[r²SCAN] Si-doped GaAs (F-43m, 8.1×10²⁰ cm⁻³, 3.7% of As sites substituted), periodic array of neutral dopants, at the undoped r2SCAN lattice (remark: not checked against measurements): calculated band gap change due to dopant-induced lattice strain alone = 0.010 eV